compound; symmetry; system; method; result
IrPtGa3; P-4c2; -; Meep, on r2SCAN; "wire-grid polarizer extinction ratio at 365 nm 42.2 dB; WGP transmission T (λ = 365 nm) 62 %"
Ga5P3Se3; Pmm2; wavelength: 430, thickness: 400, diameter: 20, bias: 0.8, gap: HSE06, bands: semilocal; a photodiode's simulation (drift-diffusion, with HSE06's gap and AMSET on r2SCAN's bands); "photodetector bandwidth 24.41 GHz; photodiode quantum efficiency (QE) at 430 nm 75 %; bandwidth-efficiency product (BEP) 18.30 GHz; saturation current density J_sat 4639.8 A/cm²"
Ag2HgSiTe4; I-4, No. 82; temperature: 600, bands: hse06, carriers: electrons, doping: 19; phonons at Γ and the response to a field (r2SCAN); "DC dielectric constant specified in the AMSET settings 15.5; effective phonon energy for polar optical scattering 10 meV"
potassium hafnium oxide K2HfO3; Pmc2_1, No. 26; -; r2SCAN0; mean atomic volume 19 Å³/atom